First-principles data

C14 Laves phase CaLi$_2$ (space group P6$_3$/mmc, hexagonal), (10$\bar{1}$0) face, 15.9 Å film by GGA-PBEsol -> density of states within about 0.2 eV of the Fermi level 0.740 states/eV per atom
alpha-quartz GeO$_2$, (0001) face, 5.7 Å film by TPSS (remark: doubtful: it includes the strain energy of another functional's geometry) -> surface energy 1.68 J/m²
HfSn$_3$O$_8$ (space group P2/m, monoclinic), Bi at the Sn position (Bi$_{\mathrm{Sn}}$) (site 2 of 2), 1 in 6 by GGA-PBEsol -> substitution energy 2.66 eV
InAlO$_3$ (space group R3c, rhombohedral), (11$\bar{2}$0) face, 7.8 Å film by PBE+D3 -> ionization potential 6.67 eV
ordered GaSe$_{0.25}$S$_{0.75}$ (space group P3m1, trigonal), I at the Se position (I$_{\mathrm{Se}}$), 1 in 4 by revPBE+D3(BJ) (remark: doubtful: it includes the strain energy of another functional's geometry) -> substitution energy 1.20 eV
PbHfO$_3$ (space group Pnma, orthorhombic), (001) face, 11.6 Å film by LDA -> electron affinity 3.49 eV
MgRuN2 (space group R3m), (11-20) surface, 6.5 Å film by GGA-PBEsol -> density of states within about 0.2 eV of the Fermi level 0.496 states/eV per atom
CdGeN2 (space group P3m1) by WC -> density of states within about 0.2 eV of the Fermi level 0.128 states/eV per atom
GaGe$_8$Si$_3$ (space group P1, triclinic), middle pair by optB86b-vdW -> calculated gap between filled and empty levels 0.000 eV
Ti$_2$CN (space group R$\bar{3}$m, rhombohedral), (11$\bar{2}$0) face, 9.0 Å film by r²SCAN+D3(BJ)-ATM -> work function 3.55 eV
ordered AlTe$_{0.5}$Se$_{0.5}$, nanosheet by PBE+D3(BJ) (remark: doubtful) -> electron affinity 3.65 eV
ordered PtGe$_{0.5}$Si$_{0.5}$ (space group Pmn2$_1$, orthorhombic) by GGA-PBEsol -> formation energy -0.62 eV per atom
WSeTe (space group P$\bar{3}$m1, trigonal), nanosheet, 1 layer by rev-vdW-DF2 -> formation energy -0.19 eV per atom
In2PSb (space group R3m) by GGA-PBEsol -> volume 29.9 Å³ per atom
TiNbSi4 (space group Amm2), neutral Nb vacancy, 30-atom cell by GGA-PBEsol -> density of states within about 0.4 eV of the Fermi level 0.309 states/eV per atom
GeBi$_2$Te$_4$ (space group R$\bar{3}$m, rhombohedral), nanosheet, 1 layer by rVV10 -> ionization potential 5.37 eV
In$_2$GaP$_3$ (space group I$\bar{4}$m2, tetragonal), (100) face, 6.1 Å film by SevenNet-0 (machine-learned potential) -> surface energy 0.57 J/m²
ordered Hg$_{0.5}$Zn$_{0.5}$S$_{0.5}$Se$_{0.5}$ (space group R3m, rhombohedral), neutral vacancy on the Hg sublattice (V$_{\mathrm{Hg}}$) (site 2 of 4), 48-atom cell by LDA -> calculated gap between filled and empty levels 0.000 eV
ordered Ta$_{0.5}$Nb$_{0.5}$Al$_3$ (space group P4/mmm, tetragonal), Zr at the Nb position (Zr$_{\mathrm{Nb}}$), 1 in 4 by GGA-PBEsol -> substitution energy -0.15 eV
InGa2P3 (space group I-4m2), neutral O interstitial, 30-atom cell, from the pure elements by MACE-MPA-0 (machine-learned potential) -> formation energy -1.55 eV
ordered Ge$_{0.5}$Si$_{0.5}$O$_2$ (space group P$\bar{4}$2$_1$m, tetragonal), (100) face, 8.6 Å film by GGA-PBEsol -> mean distance to the nearest neighbour 1.777 Å, distance between the film's outermost nuclei 8.417 Å, shortest distance between two atoms 1.710 Å
BeCdSn2P4 (space group I-4) by r²SCAN -> volume 22.5 Å³ per atom
Hf$_3$SnSe$_2$S$_6$ (space group C2/m, monoclinic), nanosheet, 1 layer by r²SCAN+rVV10 -> ionization potential 6.58 eV
ordered Si$_{0.25}$Ge$_{0.75}$ (space group Cmcm, orthorhombic) by LDA -> formation energy 0.01 eV per atom
ordered Mg$_{0.5}$Zn$_{0.5}$Se (space group R3m, rhombohedral), (11$\bar{2}$0) face, 10.2 Å film by WC -> calculated smallest direct gap 2.136 eV
PbCd$_2$S$_3$ (space group Imm2, orthorhombic), (100) face, 6.3 Å film by GGA-PBEsol -> mean distance to the nearest neighbour 2.540 Å, distance between the film's outermost nuclei 4.715 Å, shortest distance between two atoms 2.483 Å
ordered Hf$_{0.5}$Zr$_{0.5}$SeTe (space group Pm, monoclinic), nanosheet, 1 layer by PBE+D3(BJ) -> mean distance to the nearest neighbour 2.737 Å, height between the outermost atoms 3.393 Å, lattice constant a 3.821 Å, lattice constant b 6.608 Å
wulfenite (PbMoO$_4$), (001) face, 12.0 Å film by r²SCAN+rVV10 -> surface energy 0.47 J/m²
InSbSTe2 (space group R3m), sheet, 1 layer by PBE+D3(BJ) (remark: doubtful) -> electron affinity 5.24 eV
TiSnS$_4$ (space group Imma, orthorhombic), (110) face, 12.5 Å film by GGA-PBEsol -> mean distance to the nearest neighbour 2.396 Å, distance between the film's outermost nuclei 10.78 Å, shortest distance between two atoms 2.284 Å
K2H4PN (space group Pm), Ba substituting for K (14-fold site), 1 in 8 by PET-OMat-S (machine-learned potential) -> substitution energy -0.89 eV
In2AlN3, (100) film, about 10 Å thick (on the ordered crystal's own axes), with Sb for the outermost In by GGA-PBEsol -> ionization potential 5.03 eV